Calculated properties

| Crystal | Case | Method | Remark | E(0/-2) − EV, with EV of amorphous Al2O3 [eV] |
|---|---|---|---|---|
| interstitial O atom in the vicinity of the a-Al2O3/a-SiO2 interface | distance to interface 2 = 0.1 Å, in a-SiO2, local coordination 1 Al + 1 O at q = +1, 3 Al at q = -2 | HISS | one site in one model; the same calculation in HSE06 missed its lab check | 2.22 |